At the PBEsol level, Cl substituting for Al at the Σ3 (111)[1-10] symmetric tilt grain boundary in CsCl-type RuAl (1.62 solute atoms per nm²) (remark: not checked against measurements) shows a most-stable-site segregation energy, bulk RuAl same-site reference, negative when bound of -0.96 eV.